Simulation summary

The initial uptake of MoO2Br2 after the inhibitor aniline (100 Pa; a layer with a one-molecule gap in each cell wherever it stays) on bare Mo(110) versus amorphous Si₃N₄ with 4.3 NH₂ and 4.3 NH per nm² (10 Pa precursor partial pressure) was studied in transition-state theory on optB88-vdW//r2SCAN+rVV10 (no better than guessing on published processes) (remark: r2SCAN+rVV10 missed its lab check on sticking probabilities; first steps on ideal surfaces, not a film's selectivity; one patch of a glass that a learned potential made; the slab has a lower form; this approach missed its lab check on selectivity; uptake on Mo(110) may be too high), where its log10(R_Mo(110)/R_Si₃N₄) for uptake at 250 °C equals 0.0, its log10(R_Mo(110)/R_Si₃N₄) for uptake at 400 °C equals 0.0 and its log10(R_Mo(110)/R_Si₃N₄) for uptake at 550 °C equals 0.1.